{"compound": "CaSn₂Te₃", "space_group": "P3̄m1", "method": "DFT-LDA", "cell volume per atom [Å^3/atom]": 30.8}
{"compound": "CdPtF6", "space_group": "R-3", "experimental value": "density 6.28 g/cm³ (LiSbF6 type, powder)", "method": "r2SCAN meta-GGA", "volumetric mass density [g cm⁻³]": 6.343}